When ordered Hf0.5Zr0.5Si [No. 123] is calculated with PET-MAD-S 1.6 (machine-learned potential), the K0 is 124 GPa. When V4CN3 [No. 221] (at 7.5 GPa) is calculated with PET-MAD-S 1.6 (machine-learned potential), the K0 is 292 GPa.